Computed values

HSE06-D3(BJ)//r²SCAN+rVV10 gives the etch step (*O)3Si(OH) + HF(g) + NH3(g) → (*O)2SiF(OH) + *OH + NH3(g) (HF breaking the Si-O back bond, with NH3 as the proton's relay) on SiO2 (amorphous) with 2.1 × 10¹⁴ OSiMe3/cm² and 2.1 × 10¹⁴ OH/cm² (scission of the 1.61 Å bond at the Si with starting Si-O bonds of 1.60, 1.61, 1.62 and 1.65 Å, in-plane cell area 1.45 nm²) (remark: not checked against measurements; a proton is already shared or passed in the adsorbed state; one patch of a glass that a learned potential made; one site of one small amorphous model) a ΔE_ads of the co-adsorbed reactant pair (negative if favorable) of -1.40 eV.